At the ωB97M-V//ωB97X-D3(BJ) level, the gas-phase ion-pair formation e⁻ + IrCp(NCMe) → IrCp⁻ + MeCN⁺ + e⁻ (NCMe: acetonitrile) (remark: not checked against measurements) shows a 0 K thermochemical threshold energy of 13.69 eV.